Computed values

## wurtzite AlN (P63mc), Sc on Al's site next to interstitial N, charge +1, spin 1, about Cs symmetry, nucleus: Al with 4 N at 1.83 to 1.86 Å, 1.83 Å from the atom with the most spin
HSE06 results
quadrupole coupling constant CQ(²⁷Al): 11.5 MHz
asymmetry of the EFG tensor: 0.38
net spin within the atom's Voronoi cell: 0.032 electrons
net s-electron spin within the atom's projector augmented-wave sphere: 0.003 electrons
p-projected spin magnetization within the atom's PAW sphere: 0.013 electrons
d-orbital spin population in the atom's PAW sphere: 0.012 electrons

## bare α-Al2O3(1-102), ordered monolayer of the sulfonic acid C18H38O3S (R-SO3H → RSO3* + H*, R = octadecyl, H* on a surface anion), 4.11 molecules per nm², 1 per cell
optB88-vdW on rev-vdW-DF2 geometries results
remark: this kind of calculation missed its lab check; such changes were mostly too negative
coating-induced vacuum level shift without band bending: -1.15 eV

## pristine Rh(111) slab, band of the bend of CH bonded to two C and Ru (mixed with the C-C stretch of CH bonded to two C and Ru; the 3rd highest in wavenumber of 6 such; 2 modes per cell) at the reacting site after the step RuCp2 → Ru(C5H5)* + C5H5*, cell area 1.0 nm²
rev-vdW-DF2 results
remark: not checked against measurements; the product may have lower forms
infrared intensity per cell for polarization perpendicular to the surface: 0.8 km/mol

## interstitial hydrogen in amorphous indium gallium magnesium oxide (In:Ga:Mg = 1:1:1), charge state +1, OH group bound to Ga (1.84 Å) and Mg (1.91 Å) through O, H···O distance to the next O 1.64 Å
r2SCAN results
remark: a learned potential made the glass; this method's wavenumbers just missed their lab check
O-H stretching vibration wavenumber without anharmonic correction: 3091 cm⁻¹
length of the O–H bond: 0.996 Å
H Bader charge: 0.64 e

## HCl* → Cl* + H* on Cl-precovered Ru(0001) (6.9 Cl atoms/nm²), surface cell area 1.02 nm²
RPBE//rev-vdW-DF2 results
remark: an adsorbed state may be short-lived; the saddle is mainly another motion than the bond's breaking
forward barrier Ea,fwd, referenced to the adsorbed reactant: 0.83 eV

## monoclinic hafnium dioxide (P21/c), indium-lanthanum pair (InHf–LaHf), charge -1, spin 1/2, about C1 symmetry, nucleus: La with 7 O at 2.24 to 2.48 Å, part of the defect, 4.42 Å from the atom with the most spin
HSE06 results
remark: this charge is never the stable one; the isotropic part lacks core polarization
smallest-magnitude principal value of the ¹³⁹La hyperfine tensor: 103 MHz
intermediate-magnitude principal value of the ¹³⁹La hyperfine tensor: 103 MHz
principal ¹³⁹La hyperfine coupling of largest magnitude: 212 MHz

## gaseous InH2(NH3), name: amminedihydridoindium
binary-encounter-Bethe (BEB) theory on G0W0 levels//ωB97X-D3(BJ) results
remark: not checked against measurements
electron-impact TICS at 8 eV: 0.384 Å²
electron-impact TICS at 10 eV: 0.942 Å²
electron-impact TICS at 12 eV: 1.77 Å²
electron-impact TICS at 15 eV: 3.02 Å²
electron-impact TICS at 20 eV: 4.77 Å²
electron-impact TICS at 30 eV: 7.16 Å²

## isolated Ni adatom on clean β-Si3N4(0001)
PBEsol results
remark: the same calculation in r2SCAN+rVV10 missed its lab check on barriers; functionals disagree on its spin; the surface is metastable, as it has a lower form
lowest hopping diffusion barrier: 1.774 eV

## amorphous indium-zinc oxide (1:2 In:Zn), H atom (neighbours Zn at 1.76 Å (which has 3 O), Zn at 1.94 Å (3 O), In at 2.10 Å (5 O); nearest O at 2.68 and 2.69 Å) at an O vacancy holding two H (charge +2; as one H on metal and a hydroxyl; the missing O was bonded to 1 In and 3 Zn; nearest metals Zn at 1.9 Å, Zn at 2.0 Å, In at 2.2 Å, Zn at 2.2 Å and Zn at 2.8 Å)
LAK on r²SCAN geometries results
remark: such values missed their lab check, which had only other elements; a learned potential made the glass
²H quadrupole coupling C_Q (eQV_zz/h): 0.032 MHz
asymmetry ηQ of the quadrupole coupling tensor: 0.86

## hafnium zirconate (Pc), cobalt incorporated on the hafnium sublattice (CoHf), polar orthorhombic phase, Hf and Zr in alternate (001) planes, charge -3, spin 1, about C1 symmetry, nucleus: Zr with 7 O at 1.97 to 2.29 Å, 3.15 Å from the atom with the most spin
HSE06 results
remark: not checked against measurements
quadrupole interaction constant eQV_zz/h for zirconium-91: -40.4 MHz
asymmetry of the EFG tensor: 0.82

## diamond cubic Si (Fd-3m), Pt on Si's site next to interstitial C, net spin 0 μB at charge 0 and 1 μB at charge -1, in a metastable form at charge 0
HISS results
remark: the same atoms are lower as another defect
configuration-coordinate difference ΔQ between the q = 0 and q = -1 equilibrium geometries: 3.82 amu^½ Å
largest single-atom relaxation between charge states 0 and -1: 0.25 Å

## β-gallia, carbon-vacancy pair (CO–VO), O sites with 4 Ga ligands, mean bond length 2.01 Å, and 3 Ga ligands, mean bond length 1.87 Å, net spin moment 0 μB when the charge is +2 and 1 μB when it is +1, metastable geometry at charge +1
HISS results
remark: one charge is never the lowest (negative U); one vibration describes it poorly; the host also self-traps holes; such barriers missed their lab check, and real ones can be far lower
classical barrier to hole trapping by the defect in charge state +1, from configuration-coordinate curves: 0.95 eV

## non-crystalline InGaZnO4 formed by cooling at 270 kelvin per picosecond, O atom (bonded to 2 In and 2 Ga; 2.66 Å from the defect) at an O vacancy with one H 4.6 Å away (charge +1; as H on metal; the missing O was bonded to 1 In and 3 Zn; the metals nearest to the vacant site are Zn at 1.9 Å, Zn at 2.3 Å, In at 2.6 Å, Zn at 2.9 Å and Ga at 3.2 Å)
LAK on r²SCAN geometries results
remark: such values missed their lab check; a learned potential made the glass; includes a lasting rearrangement of the glass
¹⁷O QCC (C_Q): 3.58 MHz

## amorphous In-Zn oxide (In:Zn = 2:1), Zn atom (with a share of the trapped electrons; neighbours O at 1.97, 2.07 and 2.14 Å; nearest metal In at 2.60 Å; 1.72 Å from the defect) at an O vacancy (charge 0; the missing O was bonded to 1 In and 2 Zn; nearest metals Zn at 1.7 Å, In at 1.8 Å, Zn at 2.4 Å, In at 3.5 Å and In at 3.5 Å)
r2SCAN results
remark: a learned potential made the glass; includes a lasting rearrangement of the glass
Δns in the atomic sphere relative to the same atom without the defect: 0.07

## amorphous Ga-Zn oxide (Ga:Zn = 2:1), Ga atom (bonded to 4 O at 1.79 to 1.89 Å), defect-free, quenched sample 7
HSE06 on r²SCAN geometries results
remark: such values missed their lab check; a learned potential made the glass
C_Q(⁷¹Ga): -14.9 MHz

## wurtzite gallium mononitride (P63mc), germanium-lithium pair (GeGa–LiGa), charge +1, spin 1, about C1 symmetry, nucleus: Ga with 4 N at 1.93 to 1.95 Å, 1.95 Å from the atom with the most spin
DD-PBE0 on HSE06 geometries results
⁶⁹Ga quadrupolar coupling constant CQ: 14.2 MHz
net spin within the atom's Voronoi cell: -0.004 electrons